DFT results

monoclinic MgTiSiO₅ (Cc, monoclinic), hole carriers
functional: r2SCAN + spin-orbit coupling
remark: The holes are so heavy that they may hop rather than move in bands, which the calculation assumes
Seebeck coefficient α for a doping density of 1e+18/cm³ at 300 K: 772 μV/K
Seebeck coefficient α for a doping density of 1e+19/cm³ at 300 K: 574 μV/K
Seebeck coefficient α for a doping density of 1e+20/cm³ at 300 K: 376 μV/K
Seebeck coefficient α for a doping density of 1e+21/cm³ at 300 K: 181 μV/K

Ba3SeS2 (P-3m1), holes
functional: r2SCAN + spin-orbit coupling
Seebeck coefficient α for a doping density of 1e+18/cm³ at 300 K: 552 μV/K
Seebeck coefficient α for a doping density of 1e+19/cm³ at 300 K: 359 μV/K
Seebeck coefficient α for a doping density of 1e+20/cm³ at 300 K: 192 μV/K
Seebeck coefficient α for a doping density of 1e+21/cm³ at 300 K: 97 μV/K

cubic Rb₂SiF₆ (Fm3̄m, cubic), hole carriers
functional: HSE06 + spin-orbit coupling
remark: The holes are so heavy that they may hop rather than move in bands, which the calculation assumes
Seebeck coefficient α for a doping density of 1e+18/cm³ at 300 K: 870 μV/K
Seebeck coefficient α for a doping density of 1e+19/cm³ at 300 K: 672 μV/K
Seebeck coefficient α for a doping density of 1e+20/cm³ at 300 K: 473 μV/K
Seebeck coefficient α for a doping density of 1e+21/cm³ at 300 K: 274 μV/K

LaAgOS (P4/nmm), electrons
functional: HSE06 + spin-orbit coupling
Seebeck coefficient α for a doping density of 1e+18/cm³ at 300 K: -366 μV/K
Seebeck coefficient α for a doping density of 1e+19/cm³ at 300 K: -180 μV/K
Seebeck coefficient α for a doping density of 1e+20/cm³ at 300 K: -54 μV/K

thortveitite-type Sc₂Ge₂O₇ (C2/m, monoclinic), hole carriers
functional: HSE06 + spin-orbit coupling
remark: The holes are so heavy that they may hop rather than move in bands, which the calculation assumes
Seebeck coefficient α for a doping density of 1e+18/cm³ at 300 K: 782 μV/K
Seebeck coefficient α for a doping density of 1e+19/cm³ at 300 K: 584 μV/K
Seebeck coefficient α for a doping density of 1e+20/cm³ at 300 K: 386 μV/K
Seebeck coefficient α for a doping density of 1e+21/cm³ at 300 K: 194 μV/K

InTaO3 (C2/m), electrons
functional: HSE06 + spin-orbit coupling
Seebeck coefficient α for a doping density of 1e+18/cm³ at 300 K: -491 μV/K
Seebeck coefficient α for a doping density of 1e+19/cm³ at 300 K: -295 μV/K
Seebeck coefficient α for a doping density of 1e+20/cm³ at 300 K: -122 μV/K
Seebeck coefficient α for a doping density of 1e+21/cm³ at 300 K: -48 μV/K

Y2Mo4O15 (P21/c), holes
functional: HSE06 + spin-orbit coupling
remark: The holes are so heavy that they may hop rather than move in bands, which the calculation assumes
Seebeck coefficient α for a doping density of 1e+18/cm³ at 300 K: 734 μV/K
Seebeck coefficient α for a doping density of 1e+19/cm³ at 300 K: 536 μV/K
Seebeck coefficient α for a doping density of 1e+20/cm³ at 300 K: 337 μV/K
Seebeck coefficient α for a doping density of 1e+21/cm³ at 300 K: 140 μV/K

Zr3WN6 (Cmc21), holes
functional: r2SCAN + spin-orbit coupling
Seebeck coefficient α for a doping density of 1e+18/cm³ at 300 K: 654 μV/K
Seebeck coefficient α for a doping density of 1e+19/cm³ at 300 K: 456 μV/K
Seebeck coefficient α for a doping density of 1e+20/cm³ at 300 K: 262 μV/K
Seebeck coefficient α for a doping density of 1e+21/cm³ at 300 K: 87 μV/K

BaAl2Si2 (Pnma), electrons
functional: r2SCAN + spin-orbit coupling
remark: The undoped crystal's own electrons and holes change the coefficient by 10 μV/K or more up to 10²⁰ per cm³ at 300 K, up to 10²⁰ at 600 K and up to 10²⁰ at 900 K, and the second set's often at heavier doping and lower temperature too. Those values, of which some even have their sign reversed, hang on the overlap, and on giving electrons and holes the same relaxation time. r2SCAN can close a real gap. HSE06 gives these bands no gap
Seebeck coefficient α for a doping density of 1e+18/cm³ at 300 K: 4 μV/K
Seebeck coefficient α for a doping density of 1e+19/cm³ at 300 K: 3 μV/K
Seebeck coefficient α for a doping density of 1e+20/cm³ at 300 K: -10 μV/K
Seebeck coefficient α for a doping density of 1e+21/cm³ at 300 K: -15 μV/K

triclinic CaWON₂ (P1, triclinic), electrons as charge carriers
functional: r2SCAN + spin-orbit coupling
remark: The undoped crystal's own electrons and holes change the coefficient by 10 μV/K or more up to 10¹⁸ per cm³ at 900 K, and the second set's often at heavier doping and lower temperature too. Those values hang on the gap, and on giving electrons and holes the same relaxation time. r2SCAN usually makes a gap too narrow. HSE06 gives these bands a gap of 1.62 eV
Seebeck coefficient α for a doping density of 1e+18/cm³ at 300 K: -530 μV/K
Seebeck coefficient α for a doping density of 1e+19/cm³ at 300 K: -335 μV/K
Seebeck coefficient α for a doping density of 1e+20/cm³ at 300 K: -163 μV/K
Seebeck coefficient α for a doping density of 1e+21/cm³ at 300 K: -45 μV/K

trigonal Sr₃Hf₂TiO₉ (P3̄m1, trigonal), hole carriers
functional: r2SCAN + spin-orbit coupling
Seebeck coefficient α for a doping density of 1e+18/cm³ at 300 K: 726 μV/K
Seebeck coefficient α for a doping density of 1e+19/cm³ at 300 K: 528 μV/K
Seebeck coefficient α for a doping density of 1e+20/cm³ at 300 K: 332 μV/K
Seebeck coefficient α for a doping density of 1e+21/cm³ at 300 K: 153 μV/K

orthorhombic Al₄GeS₇ (Pmn2₁, orthorhombic), electrons as charge carriers
functional: r2SCAN + spin-orbit coupling
Seebeck coefficient α for a doping density of 1e+18/cm³ at 300 K: -566 μV/K
Seebeck coefficient α for a doping density of 1e+19/cm³ at 300 K: -370 μV/K
Seebeck coefficient α for a doping density of 1e+20/cm³ at 300 K: -193 μV/K
Seebeck coefficient α for a doping density of 1e+21/cm³ at 300 K: -75 μV/K

rhombohedral SrAg₆F₈ (R3̄, rhombohedral), electrons as charge carriers
functional: r2SCAN + spin-orbit coupling
remark: The undoped crystal's own electrons and holes change the coefficient by 10 μV/K or more up to 10¹⁸ per cm³ at 900 K, and the second set's often at heavier doping and lower temperature too. Those values hang on the gap, and on giving electrons and holes the same relaxation time. r2SCAN usually makes a gap too narrow. HSE06 gives these bands a gap of 2.39 eV
Seebeck coefficient α for a doping density of 1e+18/cm³ at 300 K: -432 μV/K
Seebeck coefficient α for a doping density of 1e+19/cm³ at 300 K: -239 μV/K
Seebeck coefficient α for a doping density of 1e+20/cm³ at 300 K: -84 μV/K

CdSb-type ZnAs, hole carriers
functional: HSE06 + spin-orbit coupling
Seebeck coefficient α for a doping density of 1e+18/cm³ at 300 K: 412 μV/K
Seebeck coefficient α for a doping density of 1e+19/cm³ at 300 K: 221 μV/K
Seebeck coefficient α for a doping density of 1e+20/cm³ at 300 K: 74 μV/K

tetragonal AgAl₅Se₈ (P4̄2m, tetragonal), hole carriers
functional: HSE06 + spin-orbit coupling
Seebeck coefficient α for a doping density of 1e+18/cm³ at 300 K: 629 μV/K
Seebeck coefficient α for a doping density of 1e+19/cm³ at 300 K: 431 μV/K
Seebeck coefficient α for a doping density of 1e+20/cm³ at 300 K: 233 μV/K
Seebeck coefficient α for a doping density of 1e+21/cm³ at 300 K: 56 μV/K

tetragonal Ba₂InO₃Br (P4/nmm, tetragonal), hole carriers
functional: r2SCAN + spin-orbit coupling
Seebeck coefficient α for a doping density of 1e+18/cm³ at 300 K: 551 μV/K
Seebeck coefficient α for a doping density of 1e+19/cm³ at 300 K: 352 μV/K
Seebeck coefficient α for a doping density of 1e+20/cm³ at 300 K: 156 μV/K
Seebeck coefficient α for a doping density of 1e+21/cm³ at 300 K: 29 μV/K

Tl2Au2P2Se6 (C2/m), holes
functional: HSE06 + spin-orbit coupling
Seebeck coefficient α for a doping density of 1e+18/cm³ at 300 K: 542 μV/K
Seebeck coefficient α for a doping density of 1e+19/cm³ at 300 K: 348 μV/K
Seebeck coefficient α for a doping density of 1e+20/cm³ at 300 K: 179 μV/K
Seebeck coefficient α for a doping density of 1e+21/cm³ at 300 K: 44 μV/K

tetragonal SrLaAlO₄ (I4mm, tetragonal), hole carriers
functional: r2SCAN + spin-orbit coupling
Seebeck coefficient α for a doping density of 1e+18/cm³ at 300 K: 705 μV/K
Seebeck coefficient α for a doping density of 1e+19/cm³ at 300 K: 507 μV/K
Seebeck coefficient α for a doping density of 1e+20/cm³ at 300 K: 314 μV/K
Seebeck coefficient α for a doping density of 1e+21/cm³ at 300 K: 141 μV/K

monoclinic HfMo₂O₈ (C2/c, monoclinic), electrons as charge carriers
functional: HSE06 + spin-orbit coupling
Seebeck coefficient α for a doping density of 1e+18/cm³ at 300 K: -569 μV/K
Seebeck coefficient α for a doping density of 1e+19/cm³ at 300 K: -372 μV/K
Seebeck coefficient α for a doping density of 1e+20/cm³ at 300 K: -189 μV/K
Seebeck coefficient α for a doping density of 1e+21/cm³ at 300 K: -70 μV/K

cubic ReTeS (F4̄3m, cubic), hole carriers
functional: HSE06 + spin-orbit coupling
Seebeck coefficient α for a doping density of 1e+18/cm³ at 300 K: 421 μV/K
Seebeck coefficient α for a doping density of 1e+19/cm³ at 300 K: 228 μV/K
Seebeck coefficient α for a doping density of 1e+20/cm³ at 300 K: 76 μV/K

monoclinic YAgSeS (P2₁, monoclinic), electrons as charge carriers
functional: HSE06 + spin-orbit coupling
Seebeck coefficient α for a doping density of 1e+18/cm³ at 300 K: -390 μV/K
Seebeck coefficient α for a doping density of 1e+19/cm³ at 300 K: -202 μV/K
Seebeck coefficient α for a doping density of 1e+20/cm³ at 300 K: -71 μV/K
Seebeck coefficient α for a doping density of 1e+21/cm³ at 300 K: -50 μV/K

monoclinic Ga2S3 (Cc), holes
functional: HSE06 + spin-orbit coupling
Seebeck coefficient α for a doping density of 1e+18/cm³ at 300 K: 599 μV/K
Seebeck coefficient α for a doping density of 1e+19/cm³ at 300 K: 402 μV/K
Seebeck coefficient α for a doping density of 1e+20/cm³ at 300 K: 212 μV/K
Seebeck coefficient α for a doping density of 1e+21/cm³ at 300 K: 71 μV/K

cubic Tl₃NbS₄ (I4̄3m, cubic), hole carriers
functional: HSE06 + spin-orbit coupling
Seebeck coefficient α for a doping density of 1e+18/cm³ at 300 K: 652 μV/K
Seebeck coefficient α for a doping density of 1e+19/cm³ at 300 K: 454 μV/K
Seebeck coefficient α for a doping density of 1e+20/cm³ at 300 K: 260 μV/K
Seebeck coefficient α for a doping density of 1e+21/cm³ at 300 K: 93 μV/K

orthorhombic Ag₂CdSiTe₂Se₂ (Fmm2, orthorhombic), electrons as charge carriers
functional: r2SCAN + spin-orbit coupling
remark: The undoped crystal's own electrons and holes change the coefficient by 10 μV/K or more up to 10¹⁸ per cm³ at 600 K and up to 10¹⁸ at 900 K, and the second set's often at heavier doping and lower temperature too. Those values hang on the gap, and on giving electrons and holes the same relaxation time. r2SCAN usually makes a gap too narrow. HSE06 gives these bands a gap of 0.91 eV
Seebeck coefficient α for a doping density of 1e+18/cm³ at 300 K: -218 μV/K
Seebeck coefficient α for a doping density of 1e+19/cm³ at 300 K: -76 μV/K
Seebeck coefficient α for a doping density of 1e+20/cm³ at 300 K: -41 μV/K